First-principles data

With transition-state theory on HSE06-D3(BJ)//r2SCAN+rVV10 with a ωB97M-V cluster correction, we obtain for the etch step (*Si)2(*SiCl)SnCl + Cl2(g) → (*Si)(*SiCl)SnCl2 + *SiCl (Cl2 breaking the Sn-Si back bond; Sn in place of the reacting Si atom) on Si(100)-2×1 with the dangling bond of every dimer atom saturated by one Cl (supercell cross-section 1.18 nm²) (remark: r2SCAN+rVV10 missed its lab check on barriers; a higher saddle may lie on the way; a lower path may exist) a log10(r/s⁻¹) for barrier crossing per vacant site from the gas at 1 Torr and 25 °C of -12.8, a log10(r/s⁻¹) for barrier crossing per vacant site from the gas at 1 Torr and 250 °C of -6.4, a log10(r/s⁻¹) for barrier crossing per vacant site from the gas at 1 Torr and 600 °C of -2.9, a log10 of the forward rate constant (s⁻¹) at 25 °C, starting from the adsorbed reactant of -5.6 and a log10 of the forward rate constant (s⁻¹) at 250 °C, starting from the adsorbed reactant of 1.7.
Calculations on the reaction GeH4(g) + H* → GeH3* + H2(g) (exchange with a surface group; the molecule's H atom bonds to the surface group's H atom, and the rest of the molecule stays on the surface) at a surface Al atom on H/AlN(0001) (H coverage of 3/4 monolayer, surface supercell of 1.00 nm²) with transition-state theory on r2SCAN+rVV10 (remark: not checked against measurements) yield a log10(rate/s⁻¹) per free site from the gas at 1 Torr, 1100 °C of 3.1, a log10(rate/s⁻¹) per free site from the gas at 1 Torr, 1350 °C of 3.2, a log10(rate/s⁻¹) per free site from the gas at 1 Torr, 1600 °C of 3.3, a base-10 logarithm of the rate constant (s⁻¹) at 1100 °C, with the adsorbed state as the initial state of 8.7, a base-10 logarithm of the rate constant (s⁻¹) at 1350 °C, with the adsorbed state as the initial state of 9.2 and a base-10 logarithm of the rate constant (s⁻¹) at 1600 °C, with the adsorbed state as the initial state of 9.6.
With transition-state theory on RPBE//r2SCAN+rVV10, we obtain for the reaction N-H* + HfCl4 → N-HfCl3* + HCl (first ligand exchange) on β-Si3N4(0001) with 6.0 NH2 and 6.0 NH per nm² (1.50 nm² cell) (remark: r2SCAN+rVV10 missed its lab check on barriers; a lower path may exist; the products lie above the transition state) a log10(rate/s⁻¹) per free site from the gas at 1 Torr, 100 °C of -14.1, a log10(rate/s⁻¹) per free site from the gas at 1 Torr, 200 °C of -11.0, a log10(rate/s⁻¹) per free site from the gas at 1 Torr, 300 °C of -8.9 and a log10(rate/s⁻¹) per free site from the gas at 1 Torr, 400 °C of -7.5.
Calculations on the etch step (*O)3SiF + CHF3(g) → (*O)2SiF2 + *OCHF2 (CHF3 breaking the Si-O back bond) on OH-terminated amorphous SiO2 (4.1 OH nm⁻²) (Si center, neighbors before reaction F (1.58 Å), O (1.60 Å), O (1.61 Å) and O (1.63 Å), scission of the 1.63 Å bond, 1.45 nm² cell) with transition-state theory on r2SCAN+rVV10 (remark: this method missed its lab check on barriers; one patch of a glass that a learned potential made; one site of one small amorphous model; the reference surface relaxed to a lower form; the saddle may be that of another motion; the surface is metastable, as it has a lower form) yield a log10(r/s⁻¹) for barrier crossing per vacant site from the gas at 1 Torr and 25 °C of -31.5, a log10(r/s⁻¹) for barrier crossing per vacant site from the gas at 1 Torr and 250 °C of -17.3, a log10(r/s⁻¹) for barrier crossing per vacant site from the gas at 1 Torr and 600 °C of -9.6, a log10 of the forward rate constant (s⁻¹) at 25 °C, starting from the adsorbed reactant of -26.8, a log10 of the forward rate constant (s⁻¹) at 250 °C, starting from the adsorbed reactant of -10.2 and a log10 of the forward rate constant (s⁻¹) at 600 °C, starting from the adsorbed reactant of -1.3.